BiSnI₅ [C2/m, #12] was studied in DD-RSH-CAM with spin-orbit coupling, where its calculated band gap Eg equals 1.71 eV. In₁₅IrV₁₅AsO₆₄ [P1, #1] was studied in r2SCAN, where its E_f equals -2.15 eV per atom. Within r2SCAN, CsLaMgTe3 [Cmcm] is found to have a theoretical density of 4.55 g cm⁻³, an energy above the convex hull of competing phases of -5 meV per atom and a cohesive energy Ec of 3.73 eV per atom. Cs2KLaH6 [Fm-3m] was studied in HSE06, where its calculated Eg^dir equals 3.34 eV, its theoretical density equals 2.99 g cm⁻³ and its energy above the convex hull of competing phases equals 120 meV per atom.